Simulation summary

* β-Si$_{3}$N$_{4}$, Si self-interstitial, Cs-symmetric defect, net charge -1: DFT (r2SCAN) silicon–nitrogen bond distance in the defect center 2.076 angstrom, total magnetic moment (spin contribution) 1 μ_B
* am-SiO$_{2}$ with a surface OH concentration of 4.1 per nm², Si atom (in C4H12NSi; bonded to N and 2 C, and to O of the surface) of the adsorbed product of the step O-H* + SiMe2(NMe2)2 → O-SiMe2(NMe2)* + HNMe2, θ = 0.69 nm⁻²: r2SCAN+rVV10 (remark: one small patch, and a learned potential made the glass; the surface is metastable, as it has a lower form; the product may have lower forms) length of the Si–N bond 1.77 angstrom, length of the Si–C bond 1.85 angstrom, Si–O bond length to the surface 1.64 angstrom, height above the topmost non-hydrogen atom of the adsorbate-free surface 0.9 angstrom
* Ru(0001), with a quarter layer of O in hcp hollows (2×2), Si atom (bonded to N and 3 C) of intact adsorbed SiMe3(NEt2), coverage 0.99 per nm²: r2SCAN+rVV10 length of the Si–N bond 1.74 angstrom, Si-C bond length (min) 1.86 angstrom, maximum Si–C bond length 1.89 angstrom, height above the topmost non-hydrogen atom of the adsorbate-free surface 2.9 angstrom
* clean, distorted cubic TaN(100) surface, Si atom (bonded to N of the surface) of reacted SiCl4 (split into Si (on N) and 4 × Cl (on Ta)), θ = 0.65 nm⁻²: r2SCAN+rVV10 (remark: the thin slab distorts; the surface is metastable, as it has a lower form; other products may be lower) Si–N bond length to the surface 1.85 angstrom, height above the topmost non-hydrogen atom of the adsorbate-free surface 2.2 angstrom
* am-HfO$_{2}$ with a surface OH concentration of 6.7 per nm², Si atom (bonded to N and 3 C) of intact adsorbed trimethyl(pyrrolidino)silane, θ = 0.84 nm⁻²: r2SCAN+rVV10 (remark: one small patch, and a learned potential made the glass) length of the Si–N bond 1.81 angstrom, Si-C bond length (min) 1.86 angstrom, maximum Si–C bond length 1.88 angstrom, height above the topmost non-hydrogen atom of the adsorbate-free surface 0.4 angstrom